{"compound": "Nb3Te(100) (Pm-3n)/NdBO3(100) (Pnma) interface", "method": "r2SCAN+rVV10", "shortest distance across [Å]": 2.12, "interface dipole [eV]": 0.93}
{"compound": "NbNi3 on a SiGe(110) substrate", "method": "r2SCAN meta-GGA", "interface energy [J/m²]": 0.40}
{"compound": "WSi2 on a Si(111) substrate, with C segregated at the interface", "method": "r2SCAN with HSE06 band edges", "remark": "this method failed its lab check", "electron barrier [eV]": 0.74, "hole barrier [eV]": 0.37}
{"compound": "CoSi2 on a Si(100) substrate, with Ca segregated at the interface", "method": "r2SCAN meta-GGA", "interface energy [J/m²]": 0.90}
{"compound": "ZnSnSb2(100) (I-42d)/CuAlO2(01-12) (R-3m) interface", "method": "r2SCAN+rVV10", "work of separation [J/m²]": 0.38, "shortest distance across [Å]": 2.80, "interface dipole [eV]": -0.04}
{"compound": "P21/c Ca3WO6(10-1) on F-43m CdS(110)", "method": "r2SCAN+rVV10", "work of separation [J/m²]": 1.11, "shortest distance across [Å]": 2.15, "interface dipole [eV]": -0.91}
{"compound": "SiC(110) (F-43m)/GeTe(11-20) (R3m) interface", "method": "r2SCAN+rVV10", "work of separation [J/m²]": 2.14, "shortest distance across [Å]": 2.02, "interface dipole [eV]": 0.67}
{"compound": "K(110) on TiSi(001) (FeB structure)", "method": "r2SCAN+rVV10", "work of separation [J/m²]": 0.84, "work of adhesion (at most twice the metal's surface energy) [J/m²]": 0.26, "contact angle [degrees]": 0, "spacing [Å]": 2.53}